Measurements on undoped CdSe (zincblende, F-43m) find a band gap of 1.7 eV (300 K). With r²SCAN0, we obtain for a magnesium dopant on a cadmium site in zinc-blende CdSe (1 of 16 replaced) a calculated largest gap near EF of 2.547 eV and a calculated HOMO-LUMO gap of 2.547 eV. With DFT (PBEsol), we obtain for tetragonal AgAlMg2Se4 (I-42m, No. 121) (remark: doubtful) a reciprocal of the direction-averaged inverse hole effective mass of 0.541 m₀. Calculations on an iron dopant on a tin site in chalcopyrite As2SnZn (1 of 10 replaced) with MS1 yield a total spin moment per cell of 4 μB and a largest local magnetic moment (spin contribution) of 3.356 μB. Calculations on neutral platinum on the gold site in tetragonal AuBaMg2Pt (I4mm, No. 107) (25-atom simulation cell, with respect to the elemental phases) with r²SCAN+D3(BJ)-ATM yield an energy of formation of -0.4 eV. Calculations on tetragonal O6Sr3Ti2 (I4/mmm, No. 139) with AM05 yield a near-Fermi-level density of states (DOS, window half-width ≈ 0.4 eV) of 0.370 states/eV per atom. With r²SCAN+rVV10, we obtain for a gallium dopant on an indium site in cubic InNiRhZr (F-43m, No. 216) (1 of 8 replaced) a near-Fermi-level density of states (DOS, window half-width ≈ 0.4 eV) of 0.743 states/eV per atom. Calculations on tetragonal As2CuPtSr(100) surface (P4/nmm, No. 129) (8.7-Å-thick slab) with r²SCAN+SOC yield a near-Fermi-level density of states (DOS, window half-width ≈ 0.2 eV) of 0.356 states/eV per atom. With DFT (PBEsol), we obtain for monoclinic In2Pd8Zn (C2/m, No. 12) a θD from elastic constants of 280.7 K.